DFT results

A Ga atom (bonded to 4 O; 2.53 Å from the defect) at interstitial H (charge -1; as a hydroxyl; nearest metals Ga at 2.4 Å, Zn at 2.5 Å, Ga at 2.5 Å, Zn at 2.7 Å and Zn at 2.8 Å) in amorphous InGaZnO$_{4}$ generated with a cooling rate of 3 K/ps was studied in HSE06 on r²SCAN geometries (remark: such values missed their lab check; a learned potential made the glass; it may ionize in a larger cell; metals trap two of the electrons, and in HSE06 such forms are almost never as stable as charge +1; includes a lasting rearrangement of the glass), where its NQCC C_Q for Ga-71 equals -18.7 MHz.